Sc3N2 in R-3m was studied in PBEsol (remark: without LO-TO splitting), where its highest optical phonon frequency at Γ equals 529 cm⁻¹.
Within optB88-vdW, rhombohedral AgAs3 in #166 is found to have a mean density of states in a window of roughly ±0.2 eV centred on EF of 0.530 states/eV per atom and a mean Fermi velocity ⟨vF⟩ of 8.342 10⁵ m/s.
Within r2SCAN, hexagonal SnPt (-1.5% equibiaxial strain in (0001)) is found to have a cell length a of 4.074 Å, a c of 5.530 Å, a density ρ of 13.11 g/cm³, a ⟨dNN⟩ of 2.728 Å, a shortest Pt nearest-neighbour distance of 2.728 Å and a distance from platinum to the furthest atom in its first coordination sphere of 2.765 Å. Measurements on unstrained SnPt (NiAs type, P63/mmc) find a = 4.1, c = 5.43 Å. Measurements on unstrained SnPt (niggliite, nickeline group, P63/mmc) find a density of 13.18 g/cm³.
monoclinic TiHfZnMgN4 in #10 (+2.4% (001) biaxial strain, out-of-plane dimension fixed) was studied in v2-sregTM, where its theoretical Eg^dir equals 0.993 eV.
Within vdW-DF3-opt2, cubic Ag2ScY in #225 is found to have a mean density of states in a window of roughly ±0.2 eV centred on EF of 0.747 states/eV per atom and a mean Fermi velocity ⟨vF⟩ of 4.264 10⁵ m/s.
Within LDA, monoclinic Sn3Si4Ge2C3 in #8 is found to have an ω_max(Γ) of the simulation cell of 720.3 cm⁻¹.
rhombohedral Sn3HfS8 in #166 (in the TiSn3S8 lattice) was studied in optB86b-vdW, where its theoretical Eg^dir equals 0.692 eV.
SnCo3Ge2 in P6/mmm was studied in LDA, where its average volume per atom equals 13.9 Å³ per atom.